Simulation summary

r2SCAN+rVV10 gives wurtzite-type ZnS (unstrained) an average AIM (Bader) charge of Zn of 0.97 e and an average AIM (Bader) charge of S of -0.97 e.